DFT results

Formula, Space group, System, Functional, Remark, Result
ScTiFe4Ge2, "P4/mmm, No. 123", -, r²SCAN, -, maximum local moment m_max 2.68 Bohr magnetons; magnetisation μ0M 0.90 T; modulus of the electron spin polarization P(EF) 71 %
ScAlO3 perovskite, -, -, HSE06, -, formation energy from the elements -3.42 eV/atom
YSc3Zr10O26, P-1, -, r2SCAN+rVV10, -, ρ 5.59 g/cm³; energy relative to competing phases 35 meV per atom; E_coh 7.57 eV/atom
La2BeGeO6, "Fm-3m, No. 225", (110)-oriented surface, r²SCAN, -, E_surf 1.20 J/m²
Hf3InGaN2, P2/m, -, r²SCAN, -, net spin moment 0.00 μB per atom
NiGeO2, "P1, No. 1", (-111)-oriented surface, r2SCAN+U, may be polar, E_surf 0.64 J/m²
Ti6RhGa, "Pm-3, No. 200", -, r²SCAN, -, maximum local moment m_max 0.44 Bohr magnetons; magnetisation μ0M 0.33 T; modulus of the electron spin polarization P(EF) 22 %; energy advantage of parallel spin alignment over the best alternative arrangement 7 meV per magnetic atom
TlBi5B10O24, "Pc, No. 7", (010)-oriented surface, "DD-RSH-CAM, as a correction to r2SCAN+rVV10", -, DD-RSH-CAM ionization potential 9.73 eV; electron affinity χ calculated with DD-RSH-CAM 4.98 eV